Within r2SCAN+rVV10, 2H-WS2 (P63/mmc) (+3% biaxial strain in the (0001) plane) is found to have a wavenumber of the lowest-lying optical phonon at the Brillouin zone centre (negative if imaginary) of 24.07 1/cm. Within DFT (PBEsol), a 2D form of thallium monoiodide (TlI) is found to have a wavenumber of the lowest-lying optical phonon at the Brillouin zone centre (negative if imaginary) of 19.65 1/cm. ZrSSe (P3m1) (+2.4% uniaxial strain along [11-20], other dimensions held) was studied in GFN1-xTB (tight binding) (remark: doubtful: it relaxed to a cell whose proportions differ from the given one's by over 8%), where its wavenumber of the lowest-lying optical phonon at the Brillouin zone centre (negative if imaginary) equals 112.3 1/cm. Within rVV10, Ge$_2$Ga$_2$Te$_5$ (P-3m1, trigonal) (on the lattice of Ge2Sc2Te5) is found to have a wavenumber of the lowest-lying optical phonon at the Brillouin zone centre (negative if imaginary) of -64.77 1/cm. Mg3ZnO4 (P4/mmm) (at 2.5 GPa) was studied in DFT (PBEsol), where its wavenumber of the lowest-lying optical phonon at the Brillouin zone centre (negative if imaginary) equals 147.0 1/cm. Within DFT (PBEsol), tetrataenite (NiFe) (-1.6% uniaxial strain along [001]) is found to have a wavenumber of the lowest-lying optical phonon at the Brillouin zone centre (negative if imaginary) of 218.6 1/cm. Within PET-OMat-S (machine-learned potential), MnIrGa$_2$ (P4/mmm, tetragonal) is found to have a wavenumber of the lowest-lying optical phonon at the Brillouin zone centre (negative if imaginary) of 91.66 1/cm. Within DFT (LDA), GeSSe (P2$_1$/m, monoclinic) is found to have a wavenumber of the lowest-lying optical phonon at the Brillouin zone centre (negative if imaginary) of 85.36 1/cm. Within DFT (PBE), boron subphosphide (B$_6$P) (R-3m, rhombohedral) (at 3 GPa) is found to have a wavenumber of the lowest-lying optical phonon at the Brillouin zone centre (negative if imaginary) of 329.2 1/cm, an average electronic part of the relative permittivity of 7.532, a long-wavelength index of refraction (isotropic average) of 2.744 and a double refraction (n$_e$ − n$_o$) of -0.002. Experimentally, B6P (R-3m) at ambient pressure has a refractive index of 2.8 (at 589 nm, in the basal plane, 300 K). A 2D form of chromic chloride (CrCl$_3$) was studied in DFT (PBE), where its wavenumber of the lowest-lying optical phonon at the Brillouin zone centre (negative if imaginary) equals 106.9 1/cm. SrMgCuAs2 (P3m1) was studied in MACE-MPA-0 (machine-learned potential), where its wavenumber of the lowest-lying optical phonon at the Brillouin zone centre (negative if imaginary) equals 80.39 1/cm. Within DFT (PBEsol), NbW$_2$Mo (P4mm, tetragonal) is found to have a wavenumber of the lowest-lying optical phonon at the Brillouin zone centre (negative if imaginary) of 133.7 1/cm. Within MACE-MPA-0+D3(BJ) (machine-learned potential), Pb$_2$HfTiO$_6$ (P4mm, tetragonal) is found to have a wavenumber of the lowest-lying optical phonon at the Brillouin zone centre (negative if imaginary) of 19.81 1/cm. Within PET-OMat-S (machine-learned potential), SbBP$_2$ (P-4m2, tetragonal) is found to have a wavenumber of the lowest-lying optical phonon at the Brillouin zone centre (negative if imaginary) of 26.75 1/cm. Within PBE+D3(BJ), SnZrS$_4$ (P-3m1, trigonal) is found to have a wavenumber of the lowest-lying optical phonon at the Brillouin zone centre (negative if imaginary) of 28.51 1/cm. Within DFT (LDA), trigonal elemental selenium (+2.25% shear strain between [1-100] and [0001]) is found to have a wavenumber of the lowest-lying optical phonon at the Brillouin zone centre (negative if imaginary) of 132.1 1/cm. NaCl-type lanthanum monoarsenide (-1.2% biaxial strain in the (001) plane) was studied in PBE+D3(BJ), where its wavenumber of the lowest-lying optical phonon at the Brillouin zone centre (negative if imaginary) equals 129.9 1/cm. Within MACE-MPA-0 (machine-learned potential), Zn2SnSiO6 (R3) is found to have a wavenumber of the lowest-lying optical phonon at the Brillouin zone centre (negative if imaginary) of 95.60 1/cm. Within GFN1-xTB (tight binding), wurtzite InP (P63mc) (-1% biaxial strain in the (0001) plane) is found to have a wavenumber of the lowest-lying optical phonon at the Brillouin zone centre (negative if imaginary) of 44.86 1/cm. scandium thiophosphate (ScPS$_4$) (I-4, tetragonal) was studied in DFT (LDA), where its wavenumber of the lowest-lying optical phonon at the Brillouin zone centre (negative if imaginary) equals 88.17 1/cm, its average electronic part of the relative permittivity equals 8.505 and its long-wavelength index of refraction (isotropic average) equals 2.916. La$_2$CoSnO$_6$ (Fm-3m, cubic) was studied in CHGNet 0.3.0 (machine-learned potential), where its wavenumber of the lowest-lying optical phonon at the Brillouin zone centre (negative if imaginary) equals -271.8 1/cm. Within PET-OMAD-S (machine-learned potential), Ge$_{11}$Si$_3$ (Cm, monoclinic) is found to have a wavenumber of the lowest-lying optical phonon at the Brillouin zone centre (negative if imaginary) of 62.24 1/cm. GaAlAsSb (R3m) (+1% biaxial strain in the (10-10) plane) was studied in DFT (PBEsol), where its wavenumber of the lowest-lying optical phonon at the Brillouin zone centre (negative if imaginary) equals 54.25 1/cm. Ta$_8$CN$_7$ (Pm, monoclinic) was studied in PET-MAD-S 1.6 (machine-learned potential), where its wavenumber of the lowest-lying optical phonon at the Brillouin zone centre (negative if imaginary) equals 54.82 1/cm.